* CsGaTe₂ [C2/c, monoclinic]: r2SCAN+rVV10 E_form -0.90 eV per atom